Calculated properties

Compound, Symmetry, System, Theory, Remark, Result
ZrN, Fm-3m, constrained to the InN lattice, PBE, -, "near-Fermi-level density of states (DOS, window half-width ≈ 0.2 eV) 0.352 states/eV per atom; mean Fermi velocity ⟨vF⟩ 9.782 10⁵ m/s"
Ge2VSbTe5, P3m1, "+1% uniaxial strain along [11-20], other dimensions held", rev-vdW-DF2, -, "near-Fermi-level density of states (DOS, window half-width ≈ 0.2 eV) 0.447 states/eV per atom; spin polarization ratio near the Fermi energy 90.34 %; max. atomic spin moment ms 2.111 μB; E(ε) − E(0) 0.671 meV atom⁻¹; uniaxial normal stress (compression negative) 0.829 GPa"
Ti2MoPtSi4, Pm, P = 16 GPa, r²SCAN, -, "near-Fermi-level density of states (DOS, window half-width ≈ 0.2 eV) 0.534 states/eV per atom"
BaSrBi6, P4/mmm, "-3% strain along [100], no Poisson relaxation", PBE, doubtful, "near-Fermi-level density of states (DOS, window half-width ≈ 0.2 eV) 0.535 states/eV per atom; E(ε) − E(0) 4.379 meV atom⁻¹"
PtNi3Ti2Si2, Pm, -, PBEsol, -, "near-Fermi-level density of states (DOS, window half-width ≈ 0.2 eV) 0.460 states/eV per atom"
Ta2WMo2, I4mm, (001)-plane biaxial strain: +0.75%, WC, -, "near-Fermi-level density of states (DOS, window half-width ≈ 0.2 eV) 0.507 states/eV per atom"
Nb2CTi, R-3m, -, PBE, -, "near-Fermi-level density of states (DOS, window half-width ≈ 0.2 eV) 1.017 states/eV per atom; mean Fermi velocity ⟨vF⟩ 2.963 10⁵ m/s"
SiC, Cm, -0.8% uniaxial strain along [010], PBEsol, -, "near-Fermi-level density of states (DOS, window half-width ≈ 0.2 eV) 0.222 states/eV per atom; E(ε) − E(0) 0.555 meV atom⁻¹; uniaxial normal stress (compression negative) -1.504 GPa"